1. TiNbRu2 (P4/mmm, #123): revPBE (remark: doubtful: it includes the strain energy of another functional's geometry) ΔHf -0.45 eV/atom
2. InGaAlSb3(010) surface (Cm, #8), 19.9 Å thick: r2SCAN (remark: doubtful: it includes the strain energy of another functional's geometry) surface formation energy 0.49 J m⁻²